Simulation summary

1. bare (110) face of W, one impact of a neutral 50 eV Ar atom, incident along the normal, aimed at a point 0.1 Å from the middle of the widest gap between the top atoms, on a line that passes 1.57 Å from W at the top and 1.73 Å from W at the top, slab at 0 K: r²SCAN molecular dynamics (remark: not checked against measurements; one trajectory, not a mean) substrate broken-bond count (final state) 0.00